Crystal & Space group & Case & Method & Remark & Result \\
\hline
Pt(MeCp)Me3 adsorbed on β-Si3N4(0001) with 6.0 NH2 and 6.0 NH per nm² & - & molecular adsorbate, areal density 0.67 nm⁻² & r2SCAN+rVV10 & - & deformation energy of the substrate 0.01 eV; E(adsorbate in adsorbed geometry) − E(relaxed free adsorbate) 0.02 eV; interaction energy of the deformed adsorbate and surface -0.66 eV; nonlocal correlation contribution to the adsorption energy (dispersion) -0.43 eV \\
amorphous HfO2 with 6.7 OH per nm² & - & N atom (bonded to 2 C and Zr; one of 2 alike) of intact adsorbed ZrCp(NMe2)3, coverage 0.84 per nm² & HSE06 ΔSCF on r2SCAN+rVV10 geometries & its lab check passed, but had no case like this; one small patch, and a learned potential made the glass; a bond of the surface opens & N 1s XPS binding energy referred to the vacuum level of the surface before adsorption and calibrated to a single measured peak 402.00 eV \\
clean 2×1-reconstructed Si(001) surface & - & band of the Si-H stretch of SiH2 bonded to two Si (2 modes per cell) at the reacting site after the step Si2H6(g) → Si2H5* + H* (at the two atoms of one dimer (bare Si and bare Si)), 2.4 nm² per periodic cell & rev-vdW-DF2 & the product may have lower forms & mean harmonic wavenumber weighted by IR intensity 2110 cm^-1 \\
4H-silicon carbide & - & Bᵢ, 4H polytype, charge 0, spin 1/2, about Cs symmetry, nucleus: B with 1 C at 1.39 Å and 2 Si at 1.87 to 1.90 Å, part of the defect, 1.39 Å from the atom with the most spin & HSE06 & this charge is never the stable one; in a test radical the isotropic part was over 25% off the all-electron value & isotropic component of the boron-11 hyperfine interaction -20.8 MHz; dipolar hyperfine coupling T of ¹¹B (A∥ = a_iso + 2T) 7.15 MHz \\
α-ZrSi & Pnma & r2SCAN structure, axes b < c < a & HSE06 & - & areal ballistic conductance for transport normal to the (111) plane 0.231 ×10¹⁵ S/m² \\
Ir(111)-(2×2) with 0.25 ML of O in fcc sites & - & Cl atom (bonded to 2 Ir of the surface) of reacted Cl2 (split into 2 × Cl (on Ir)), surface coverage 0.98 nm⁻² & r2SCAN+rVV10 & other products may be lower & d(Cl–Ir_surf) 2.45 Å; Δz above the uppermost heavy atom of the adsorbate-free surface 0.8 Å \\
Ru(0001)-p(2×2)-O (θ = 1/4, hcp sites) & - & C atom (bonded to 2 H, O and C; one of 4 alike) of intact adsorbed Si(OEt)4, surface coverage 0.99 nm⁻² & r2SCAN ΔSCF on r2SCAN+rVV10 geometries & its lab check passed, but had no case like this; the hole is probably overscreened in this small cell & carbon 1s electron binding energy below the Fermi level after calibration against a single experimental peak 286.37 eV \\
boron-doped HfO₂ in the polar Pca2_1 phase, B on 12.5% of cation sites with compensating V_O on 3.12% of O sites & - & unstressed, one Hf₂₈B₄O₆₂ special quasi-random structure, single-domain, long axis labelled 1, positive 3 along the polarization relative to the fluorite parent phase & r2SCAN+rVV10 & not checked against measurements & C11 321 GPa; C22 318 GPa; C33 364 GPa; C23 104 GPa; C13 103 GPa; C12 106 GPa \\
amorphous phase of Cu₈₀N₂₀ & - & structure obtained by quenching the liquid & PBEsol & some light atoms bonded to each other; partly a metal with trapped N2 molecules; its elements have begun to separate, so it may depend on the cell's size; not fully relaxed; a learned potential made the glass & smallest distance between two nitrogen atoms 1.12 Å; shortest N–Cu distance 1.80 Å; smallest distance between two copper atoms 2.30 Å \\
model SiOCH: methylated a-SiO₂, 2.8 Si-CH₃ nm⁻², 1.4 OH nm⁻² & - & tetrakis(dimethylamido)hafnium adsorbed, in-plane cell area 1.45 nm² & r2SCAN+rVV10 & one patch of a glass that a learned potential made; the slab may have a lower form & minimum Hf(molecule)–O(surface) distance 2.18 Å; minimum N(molecule)–Si(surface) distance 1.95 Å; maximum relative elongation of the molecule's Hf–N bonds on adsorption 14 %; Bader charge of the adsorbate 0.03 e \\
platinum & Fm3̄m & cleavage along a (111) plane doped with Cu at Pt sites, Cu coverage 3.72 atoms nm⁻² or 1 per 4 primitive 1×1 cells, no net cell charge, cleavage through a 2.27 Å interlayer gap, Cu on the relaxed free surface after separation & r2SCAN & a lower, probably false magnetic state was set aside & E_vac − EF (of the face with Cu) 5.54 eV \\
InGaZnO₄ in the amorphous phase & - & O atom (bonded to 2 In, 1 Ga and 1 Zn; 3.49 Å from the defect) at interstitial H (charge -1; as a hydroxyl; nearest metals Ga at 2.5 Å, In at 2.6 Å, Zn at 2.8 Å, Zn at 2.9 Å and In at 3.1 Å) & HSE06 on r2SCAN geometries & such values missed their lab check; a learned potential made the glass; it may ionize in a larger cell; metals trap two of the electrons, and in HSE06 such forms are almost never as stable as charge +1 & nuclear quadrupole coupling constant C_Q of ¹⁷O -2.17 MHz \\
the hcp Ru(0001) / CsCl-type RuAl(110) junction & - & listed from the bottom up, matched at 15:8 surface cells, strained by up to 2%, close-packed rows parallel & PBEsol + Landauer transport & the same calculation in r2SCAN missed its lab check on sharp joins of pure metals; an idealized interface & RA 1.07 fΩ m²; electron reflection coefficient R (mean), bottom Ru side incidence 65.4 %; mean reflection probability, electrons incident from upper RuAl 57.9 %; specific Landauer conductance (per unit area) 0.5733 ×10¹⁵ S/m² \\
gaseous HfF2(OH)2 & - & name: difluorodihydroxohafnium & binary-encounter-Bethe (BEB) theory on Hartree-Fock orbitals with an ωB97M-V threshold & not checked against measurements; Hartree-Fock's electronic state may differ from DFT's & maximum total electron-impact ionization cross section 8.63 Å²; electron energy at the ionization cross section maximum 107 eV \\
the gas-phase dissociative electron attachment e⁻ + CH3CF3 → CF3CH2 + H⁻ & - & parent molecule: 1,1,1-trifluoroethane & B2GP-PLYP-D3(BJ)//ωB97X-D3(BJ) & not checked against measurements & thermodynamic energy threshold E_thr at 0 K 3.90 eV \\
gas-phase Ru(CO)(N₂) fragmentation yielding Ru(N₂) and CO & - & - & PBE0-D3(BJ)//ωB97X-D3(BJ) & not checked against measurements & D_0 2.39 eV \\
SiH(NMe2)3 adsorbed on amorphous Al2O3 with 7.2 OH per nm² & - & coverage 0.90 per nm², intact & r2SCAN+rVV10 & one small patch, and a learned potential made the glass; the surface is metastable, as it has a lower form & shortest bond from adsorbate N to surface Al 2.14 Å; shortest H···N hydrogen-bond distance (surface O-H donor) 1.75 Å; largest Δd(Si-N) on adsorption 0.100 Å; largest Δd(C-N) on adsorption 0.051 Å; largest Δd(Si-H) on adsorption -0.027 Å \\
the reaction Ti(CH3)(NH)Cl3* + H* → Ti(NH)Cl3* + CH4* on N/Ti-terminated TiN(100) & - & - & r2SCAN+rVV10//rev-vdW-DF2 & the same calculation in rev-vdW-DF2 missed its lab check & ETS − EIS, with the reactants adsorbed separately as the initial state 1.18 eV \\
sublimation Al2(OtBu)6(s) → Al2(OtBu)6(g) & - & molecular crystal, space group P-1, 1 formula unit per primitive cell, hypothetical packing copied from the In analogue, an ordered model of a disordered crystal & rev-vdW-DF2 & this method missed its lab check on differences between like compounds; probably too high, as the crystal has no thermal expansion or disorder & ΔS_subl (T = 298 K, P = 1 bar) 261 J/(mol K) \\
Ruddlesden-Popper phase Ca₂ZrO₄ & - & (001) film under -2% biaxial strain, Pbca, axes of the ideal Ruddlesden-Popper cell with a ≤ b & LDA & the same calculation in PBEsol on the r2SCAN+rVV10 structure missed its lab check & electronic dielectric constant along a 4.24; bb component of the electronic dielectric tensor 4.24; cc component of the high-frequency dielectric tensor ε∞ 4.14 \\
cobalt disilicide & Fm3̄m & cubic fluorite phase, [110] tensile loading, zero lateral and shear stresses & r2SCAN & past the first instability in r2SCAN & ε_trans (⊥ load, ⊥ [001]) at ε_axial = +15% -0.6 %; ε_trans (⊥ load, ⊥ [001]) at ε_axial = +16.2% -1.0 %; ε_trans (⊥ load, ⊥ [001]) at ε_axial = +16.9% -2.6 %; ε_trans (⊥ load, ⊥ [001]) at ε_axial = +17.2% -3.2 %; ε_trans (⊥ load, ⊥ [001]) at ε_axial = +17.5% -11.2 % \\
clean silicon (001) 2×1 surface with one germanium atom in the nearest like top-layer site not bonded to the site & - & reaction PH3(g) → PH2* + H* (dissociative adsorption) at the two atoms of one dimer (bare Si and bare Si), in-plane supercell area 2.36 nm² & r2SCAN+rVV10 & - & transition-state interatomic distance of the P–Si bond made in the reaction 2.28 Å; transition-state interatomic distance of the H–Si bond made in the reaction 2.04 Å; transition-state interatomic distance of the P–H bond broken in the reaction 1.58 Å; νi(TS), lower bound 919 cm^-1 \\
reaction of Ge(OH)F₂–OGe(OH)₃ (model compound for GeO₂) with HF and the H₃O⁺ ion that cleaves the Ge–O linkage in water & - & explicit solvation by 3 extra waters, 1 molar etchant in preassociated form, associative channel & r2SCAN-D4/SMD//B3LYP-D4 & this method missed its lab check & reactant-complex free energy at 25 °C, referenced to the free reactants 19.5 kJ mol⁻¹; free energy of intermediate 1 (adduct) at 25 °C with respect to the separated reactants -14.8 kJ mol⁻¹; Gibbs free energy of TS2 (Ge–O bond formation) relative to the separated reactants at 25 °C 9.2 kJ mol⁻¹; Gibbs energy ΔG of the 2nd intermediate (addition complex) relative to the infinitely separated reactants at 25 °C -20.5 kJ mol⁻¹; G(INT3, adduct) − G(separated reactants) at 25 °C -22.7 kJ mol⁻¹; ΔG(TS4) vs. separated reactants (Ge-O breaks, H transfer, 25 °C) 5.5 kJ mol⁻¹ \\
Ni(111) with an adlayer of Cl atoms & - & slab cell with a surface area of 0.85 nm² & rev-vdW-DF2 & lies above a mixture of thinner and denser layers in rev-vdW-DF2 & surface work function at 11.8 adsorbates/nm² 6.07 eV; average net Bader charge on each adsorbate at 11.8 nm^-2 -0.36 e \\